With r²SCAN, we obtain for Mg3Au(21-30) (space group P6_3/mmc) a work function of 3.73 eV.
Calculations on LiLa2Os (space group Fm-3m) with r²SCAN+rVV10 yield a formation energy of -0.02 eV/atom.
Calculations on ZrCu2 (space group I4/mmm) with r²SCAN yield a magnetic moment of 0.00 μB/atom.
With r²SCAN, we obtain for Pd3Bi2S2 (space group I2_13) a density of 9.02 g/cm³, an energy above competing phases of -2 meV/atom, a cohesive energy of 3.64 eV/atom and a states at Fermi level of 0.22 per eV per atom.
Calculations on TlTeF5 (space group Pnma) with DD-r²SCANH with spin-orbit coupling yield a theoretical band gap of 7.67 eV.
Calculations on Ba2PdTl (space group Fm-3m) with r²SCAN yield a volume of 33.9 Å³/atom.
Calculations on Na-doped CuBr (10^16.5 cm⁻³) grown at 340 °C with an anion share of 0.75 with VASP (PBEsol with hybrid band edges) yield a log10 of the holes per cm³ of 16.03, an acceptor level of 0.238 eV, a log10 of the compensating charge per cm³ of 19.99, a log10 of the solubility per cm³ of 18.89 and a supersaturation of -0.291 eV.
Calculations on Ti2NbRe (space group Fm-3m) with a learned potential, on a structure that the potential relaxed and DFT didn't yield a volume by a learned potential, on a structure that it relaxed and DFT didn't of 16.01 Å³ per atom, a formation energy by a learned potential, on a structure that it relaxed and DFT didn't of -0.096 eV per atom and an energy above rivals by a learned potential, on a structure that it relaxed and DFT didn't of 121 meV per atom.